First-principles data

Compound & Symmetry & System & Theory & Result \\
\hline
FePtF6 & P-31c & spins ferromagnetic & r2SCAN & net moment 0.5 μB per atom \\
RuIr$_3$ & Pm-3m, cubic & - & HSE03 & density of states within about 0.2 eV of the Fermi level 0.709 states/eV per atom \\
C$_{36}$H$_{32}$O$_4$ & P-1, triclinic & P = 2 GPa & TASK & calculated band gap 3.9 eV \\
FePt$_4$Zn & P4/mmm, tetragonal & (001) plane strained biaxially by -4.5%, remaining dimensions unchanged & LDA & density of states within about 0.2 eV of the Fermi level 0.714 states/eV per atom; spin polarisation near the Fermi level 15.11 %; largest spin moment on one atom 2.491 μB; orbital moment of the most magnetic element 0.044 μB; energy relative to the unstrained cell 118.0 meV/atom; mean in-plane stress, positive in tension -34.44 GPa \\